First-principles data

When the etch step (*Ge)2GeBr2 + HF(g) → (*Ge)GeBr2F + *GeH (HF breaking the Ge-Ge back bond; once the site has reacted with 1 Br2) on Ge(100)-(2×1), with one Br on each dimer atom (1.28 nm² cell) is calculated with r2SCAN+rVV10 (remark: includes the strain of a crowded layer), the zero-point correction to the adsorption energy before reaction is 0.05 eV.
When the reaction [C2H3O2]* + Mo(MeCp)(CO)2(NO) → [C2H3O2]Mo(MeCp)(CO)(NO)* + CO (Mo(MeCp)(CO)2(NO) = dicarbonyl(methylcyclopentadienyl)(nitrosyl)molybdenum) at a full inhibitor layer of acetic acid (bound by AcOH + OH* → C2H3O2* + H2O; 5.4 per nm²) on OH-terminated amorphous Al2O3 (7.2 OH nm⁻²) (in-plane cell area 1.11 nm², pressure of the gas 10 Pa) is calculated with transition-state theory on optB88-vdW//r2SCAN+rVV10 (remark: not checked against measurements; from a constrained structure, not a true saddle; one patch of a glass that a learned potential made; the reference layer relaxed to a lower form; the slab has a lower form; with estimated vibrations), the Arrhenius activation energy of the reaction from the adsorbed state (250 °C) is 1.54 eV, the log10 of the rate constant of the reaction from the adsorbed state in s⁻¹ (250 °C) is -3.1, the log10 of the reverse rate constant in s⁻¹ (250 °C) is 10.3 and the log10 of the reaction probability per collision (250 °C) is -14.1.
When boron atoms randomly occupying silicon lattice sites in tetragonal molybdenum disilicide (MoSi2) (space group I4/mmm) (defect-to-lattice-site ratio 5.8:100, corresponding to 9% of the silicon positions) is calculated with GGA-PBEsol, the shortest distance from B to the nearest B is 2.00 Å, the shortest distance from B to the nearest Mo is 2.35 Å, the shortest distance from B to the nearest Si is 2.40 Å, the shortest distance from Mo to the nearest Mo is 3.02 Å, the shortest distance from Mo to the nearest Si is 2.47 Å and the shortest distance from Si to the nearest Si is 2.52 Å.
We ran transition-state theory on rev-vdW-DF2//r2SCAN+rVV10 on the reaction O-[C3H9Si]* + ZnEt2 → O-ZnEt* + [C3H9Si]Et (ZnEt2 = diethylzinc) at a full inhibitor layer of (dimethylamino)trimethylsilane (bound by SiMe3(NMe2) + H* → SiC3H9* + C2H7N; 2.8 per nm²), less one molecule per cell, on OH-terminated amorphous SiO2 (4.1 OH nm⁻²) (in-plane cell area 1.45 nm², pressure of the gas 10 Pa) (remark: not checked against measurements; one patch of a glass that a learned potential made; the slab has a lower form; with estimated vibrations) and found that its log10 of the net rate per site in s⁻¹, ignoring competing reactions (150 °C) is -21.9, its log10 of the net rate per site in s⁻¹, ignoring competing reactions (250 °C) is -17.9 and its log10 of the net rate per site in s⁻¹, ignoring competing reactions (350 °C) is -15.1.
When the reactant complex of the gas-phase reaction Hf(CH3O)3Cp + SiF(OH)(OSiH3)2 → Hf(OSiF(OSiH3)2)(CH3O)2Cp + CH3OH (singlet; second reactant: a molecular model of a silanol beside a fluoride; surface modeled: silica) is calculated with PBE0-D3(BJ)//ωB97X-D3(BJ) (remark: not checked against measurements), the enthalpy at 298 K relative to the separated reactants is -52.2 kJ/mol.
We ran PBE0-D3(BJ) on the gas-phase reaction TeMe(nPr) → TeMe + nPr (remark: spin-orbit coupling is treated only roughly) and found that its bond dissociation enthalpy at 298 K is 209.3 kJ/mol and its reaction entropy at 298 K and 1 bar is 170 J/(mol K).
When the gas-phase dissociation GeH2(NMe2)2 → GeH(NMe2)2 + H is calculated with ωB97M-V//ωB97X-D3(BJ) (remark: not checked against measurements), the bond dissociation energy at 0 K is 3.40 eV.
When the ligand-exchange pathway from Ta(CH3)3Cl2 + Si2H6 to TaH(CH3)2Cl2 + CH3SiH2SiH3 in the gas phase is calculated with ωB97M-V//ωB97X-D3(BJ) (remark: not checked against measurements), the activation enthalpy at 298 K (from separated reactants, singlet path) is 111.9 kJ/mol.
We ran ωB97M-V/C-PCM//B3LYP-D4 on H2O2 + Sc(OH)2(OSc(OH)2(H2O))(H2O) → Sc(OH)2(OOH)(H2O) + Sc(OH)3(H2O) in aqueous solution (1 mol dm⁻³ in pure water, undissociated forms, no explicit solvent) (remark: checked against only a few measurements) and found that its Gibbs energy of reaction at 25 °C is 26.6 kJ/mol.
When gaseous HfCl(NMe2)3 (name: chlorotris(dimethylamido)hafnium) is calculated with ωB97M-V//ωB97X-D3(BJ) (remark: not checked against measurements; the ion is at best metastable), the anion vertical detachment energy is 0.92 eV.
When the electron-impact fragmentation of NbBr3 gas into the cation NbBr2⁺ and the atomic anion Br⁻ is calculated with PBE0-D3(BJ)//ωB97X-D3(BJ) (remark: not checked against measurements), the thermochemical threshold energy at 0 K is 8.29 eV.
We ran r2SCAN + Boltzmann transport with a constant relaxation time on orthorhombic GeNiPt2 (space group Fmmm) (r2SCAN-relaxed structure, a < b < c) (remark: this method missed its lab check on Hall coefficients for a constant mean free path; the mean Hall coefficient's sign depends on the scattering that is assumed) and found that its ordinary weak-field Hall coefficient at 295 K (negative if electron-like) (field along a) is 8.16 ×10⁻¹⁰ m³/C, its ordinary weak-field Hall coefficient at 295 K (negative if electron-like) (field along b) is 2.92 ×10⁻¹⁰ m³/C, its ordinary weak-field Hall coefficient at 295 K (negative if electron-like) (field along c) is -10.8 ×10⁻¹⁰ m³/C and its ordinary weak-field Hall coefficient at 295 K (negative if electron-like) (averaged over directions) is 0.086 ×10⁻¹⁰ m³/C.
We ran HSE on a missing N atom complexed with a Fe-for-Ga substitution (v_{N}–Fe_{Ga}) in gallium nitride (GaN) (charge +2, spin 2, about Cs symmetry, nucleus: Ga with 3 N at 1.87 to 1.88 Å, 3.66 Å from the atom with the most spin) and found that its quadrupole coupling eQVzz/h of ⁶⁹Ga is 104 MHz, its field-gradient asymmetry η is 0.04, its net spin on the atom (in its Voronoi cell) is -0.043 electrons, its net s spin on the atom (in its PAW sphere) is 0.001 electrons, its net p spin on the atom (in its PAW sphere) is -0.006 electrons and its net d spin on the atom (in its PAW sphere) is -0.002 electrons.
When chlorine on Al sites in the RuAl(110) / N-terminated TiN(111) coincidence interface (one impurity atom per 1.64 nm², near-coincidence match of 13:21 surface cells, in-plane rotation 11.3°, misfit accommodated by straining TiN 1.7% and -1.2%) is calculated with RPBE (remark: the same calculation in r2SCAN missed its lab check; an idealized interface, with no sites tried inside the TiN), the Rice-Wang change in the work of separation per solute atom (negative if embrittling) (solute on the TiN fracture surface) is -1.98 eV.
We ran RPBE//rev-vdW-DF2 on cyclo[CH(SiCl2)CHCHCHCH](ads) → cyclo[CH(SiCl)CHCHCHCH](ads) + Cl(ads) on the mixed Ru/Si-terminated (110) surface of CsCl-structured RuSi and found that its activation barrier from the adsorbed reactant is 0.69 eV.
We ran LAK on r2SCAN geometries on tetragonal SnO2 (P42/mnm) with 6.25% of the Sn atoms replaced by As (1.7×10²¹ cm⁻³) (non-SOC calculation, ordered array of neutral impurities, host at its undoped r2SCAN lattice constants) (remark: not checked against measurements) and found that its Fermi level above the conduction band edge (undoped host with as many electrons in jellium) is 1.542 eV.
When Rh(110) with subsurface interstitial C (C coverage of 1.6 atoms/nm², most favorable site at most 2.15 Å beneath the surface) is calculated with rev-vdW-DF2 (remark: this method missed its lab check on pure metals), the absorption energy (C taken from gaseous CH4 minus 2 H2, negative if exothermic) is 1.72 eV and the energy relative to C on the surface is 0.60 eV.
We ran CCSD(T) with measured sublimation enthalpies and rev-vdW-DF2's formation energy of the solid on the reaction 2 Ni(acac)2(g) + 1/2 Si2Cl6(g) + 31/2 H2(g) → Ni2Si(s) + 10 C2H4(g) + 3 HCl(g) + 8 H2O(g) (acac: acetylacetonate) and found that its reaction enthalpy at 298 K is 1.03 eV.
When a Zn atom (bonded to 5 O; to 4 O without the defect; 3.27 Å from the defect) at an O vacancy (charge +2; the missing O was bonded to 2 Ga and 1 Zn; nearest metals Zn at 2.2 Å, Ga at 2.3 Å, Ga at 2.6 Å, Zn at 3.3 Å and Zn at 3.5 Å) in a-InGaZnO (In:Ga:Zn = 1:2:1) is calculated with r²SCAN (remark: such values missed their lab check; a learned potential made the glass), the quadrupole coupling C_Q of ⁶⁷Zn is 17.8 MHz and the field-gradient asymmetry η is 0.56.
We ran r2SCAN+rVV10 on Ir(111), with a quarter layer of O in fcc hollows (2×2), after adsorbing 7.9 Cl per nm² (1.02 nm² cell) (remark: from a provisional projection) and found that its mean ICOHP of the intact back bonds to Ir, O before the modification (surface Ir bonded to 1 Cl of the added atoms) is -1.57 eV and its mean ICOHP of the intact back bonds to Ir, O after the modification (surface Ir bonded to 1 Cl of the added atoms) is -1.54 eV.
We ran dielectric-dependent range-separated hybrid r2SCAN on Ti adsorbed on free-standing monolayer 1T-PtS2 (remark: the same atoms are lower as another defect; such values missed their lab check) and found that its transition level above valence band (+2/0) is 0.59 eV, its transition level below conduction band (+2/0) is 2.57 eV and its transition level relative to the vacuum level (+2/0) is -6.68 eV.
We ran r²SCAN on a B-for-O substitution (B_{O}) in LiNbO3-type lithium tantalate and found that its unpaired electrons (charge +5) is 0.0, its unpaired electrons (charge +3) is 0.0 and its unpaired electrons (charge +2) is 1.
We ran GGA-PBEsol on La4Rh3 (space group I-43d) (r2SCAN structure) and found that its ballistic conductance per area (across the (001) plane) is 0.301 ×10¹⁵ S/m², its ballistic conductance per area (across the (110) plane) is 0.304 ×10¹⁵ S/m² and its ballistic conductance per area (across the (111) plane) is 0.298 ×10¹⁵ S/m².
When the aqueous cleavage of the Si-N bond of Si(NH2)3-NHBH2 (a cluster model of SiBN) by H3PO4 (3 further explicit waters, etchant at 1 mol/L, associative path) is calculated with r2SCAN-D4/SMD//B3LYP-D4 (remark: this method missed its lab check; probably overstates the barrier, as another protonated group would leave first; ωB97M-V's Si-N barriers are far below those from measured etch rates), the Gibbs energy barrier at 25 °C (largest rise from the reactants or any minimum reached first) is 95.2 kJ/mol and the log10 of the Eyring rate per bond in s⁻¹ (25 °C, 1 mol/L of etchant) is -3.9.
When the band of the rock of CH3 bonded to Si (mixed with the wag of SiH2 bonded to C and Si; Si-C stretch of CH3 bonded to Si; the lower in wavenumber of 2 such; one mode per cell) at the reacting site after the step SiH3CH3(g) → SiH2CH3* + H* (at two bonded surface atoms (bare Si and bare Si)) on (110)-oriented silicon with hydrogen surface termination outside the reaction site (A_cell = 1.3 nm²) is calculated with rev-vdW-DF2 (remark: the product may have lower forms), the harmonic wavenumber is 655 cm-1.
We ran r2SCAN molecular dynamics on one impact of a neutral 15 eV He atom on clean (100)-oriented tungsten surface (incident along the normal, on a line that passes 0.53 Å from W at the top and 1.73 Å from W 1.5 Å below the top, slab at 0 K, at the moment of the greatest force on the projectile) (remark: one trajectory, not a mean) and found that its force on the projectile is 55.2 eV/Å, its distance from the projectile to the nearest W atom is 1.14 Å, its depth of the projectile (below the host's highest atom, negative above it) is -0.97 Å and its kinetic energy of the projectile is 2.90 eV.
When the gas-phase silylation Pt(CH3)3Cp + SiH4 → Pt(SiH3)(CH3)3 + CpH is calculated with PBE0-D3(BJ)//ωB97X-D3(BJ) (remark: not checked against measurements; a species has a lower, rearranged form), the reaction enthalpy at 298 K is 67.9 kJ/mol.
When a random atom in a-InGaZnO (In:Ga:Zn = 4:1:1) (non-defective) is calculated with r2SCAN ΔSCF (remark: not checked against measurements; a learned potential made the glass), the core-level O 1s binding-energy shift (relative to its element's mean in the defect-free film, mean over the 3 sites where it's bonded to 3 In) is -0.28 eV, the core-level O 1s binding-energy shift (relative to its element's mean in the defect-free film, mean over the 8 sites where it's bonded to 3 In and 1 Zn) is -0.07 eV, the core-level O 1s binding-energy shift (relative to its element's mean in the defect-free film, mean over the 3 sites where it's bonded to 4 In) is -0.20 eV, the core-level Zn 2p binding-energy shift (relative to its element's mean in the defect-free film, mean over 8 sites) is -0.03 eV, the core-level Zn 2p binding-energy shift (relative to its element's mean in the defect-free film, lowest of 8 sites) is -0.34 eV and the core-level Zn 2p binding-energy shift (relative to its element's mean in the defect-free film, highest of 8 sites) is 0.29 eV.
When one Ne atom in amorphous AlN (at one cell's bottleneck, in a ring of 4 Al and 4 N atoms, centred 1.24 Å from the nearest atom of the undisturbed glass, closest contact Ne to Al 1.94 Å) is calculated with r2SCAN+rVV10 (remark: a learned potential made the glass; bonds of the glass change), the length of the hop over the barrier is 3.4 Å, the largest net move of an atom of the glass in the hop over the barrier is 0.9 Å, the barrier of that single hop from its shallower side (at coarser settings) is 1.41 eV and the barrier of that single hop from its deeper side (at coarser settings) is 1.96 eV.
When a N interstitial complexed with a Sn-for-Hf substitution (N_{i}–Sn_{Hf}) in monoclinic hafnium oxide (charge +3, atom: N with 3 O at 1.39 to 1.43 Å, 1 Sn at 2.29 Å and 2 Hf at 2.81 to 2.85 Å, part of the defect) is calculated with r2SCAN ΔSCF (remark: such values missed their lab check), the core-level N 1s binding-energy shift (relative to N on O's site at charge -1) is 9.79 eV, the initial-state part of the N 1s shift (relative to N on O's site at charge -1) is 9.14 eV and the final-state (screening) part of the N 1s shift (relative to N on O's site at charge -1) is 0.65 eV.
We ran PBEsol ΔSCF on r2SCAN+rVV10 geometries on a surface O atom (bonded to H and 3 Ti; donating an H bond to N; level with the adsorbate-free surface's top heavy atom) beside reacted N2O (split into N2 (with no bond to the surface) and O (on Ti)) on (111)-oriented TiN with O on every N site of the next growth layer and H attached to one of every three such O atoms (adsorbed at an areal density of 1.08/nm²) (remark: its lab check passed, but had no case like this; an idealized termination; other products may be lower) and found that its core-level O 1s binding energy (from the Fermi level, calibrated to one measured line) is 532.42 eV.
When the H-elimination step cyclo[CH2CH2CH2CH2CHCH]* → cyclo[CH2CH2CH2CHCHCH]* + H* on an Mo(110) slab is calculated with r2SCAN+rVV10//rev-vdW-DF2 (remark: not checked against measurements), the reaction energy (each species adsorbed separately) is -0.61 eV.